First-principles data

At the r²SCAN+D3(BJ)-ATM+SOC level, the (100) surface of matlockite-type SrFCl (P4/nmm) (8.3 Å film) shows an E_vac − E_CBM of 1.02 eV. According to LDA, a sheet of Hg3AsSe4I (P63mc) (1 layer) (remark: doubtful) has an E_vac − E_CBM of 4.23 eV. According to HSE06@PBE, the chalcopyrite AgInTe2(110) surface (4.6 Å thick layer) has an E_vac − E_CBM of 3.69 eV. According to RPBE, the Al5AsN2P2(11-20) surface (R3m) (5.4 Å thick layer) has an E_vac − E_CBM of 4.38 eV. According to r²SCAN, a freestanding sheet of Ge4H (outermost H replaced by Br) has an E_vac − E_CBM of 5.45 eV. According to PBE, the Al2InN5Sc2(110) surface (C2/m) (5.9 Å thick layer) has an E_vac − E_CBM of 3.01 eV. At the PBEsol level, a freestanding sheet of BiSbTe3 shows an E_vac − E_CBM of 4.38 eV. Experiment gives PbS (Fm-3m) an electron affinity of 4.6 eV (300 K). According to HSE06@PBE, the (001) surface of galena (PbS) (Fm-3m) (11.8 Å film) has an E_vac − E_CBM of 3.01 eV. According to PBE, the Cd2S2SeZn(010) surface (Imm2) (6.2 Å thick layer) has an E_vac − E_CBM of 4.12 eV. According to PBEsol, the (11-20) surface of Ge2Sn (P-3m1) (8.4 Å film, hydrogen-capped) has an E_vac − E_CBM of 3.74 eV. At the LDA level, a freestanding sheet of BiSbSeTe2 (C2/m) (2-layer) shows an E_vac − E_CBM of 4.77 eV. At the HSE06@PBE level, the zinc blende Si0.5Ge0.5(110) surface (slab thickness 11.8 Å, H-passivated) shows an E_vac − E_CBM of 3.24 eV.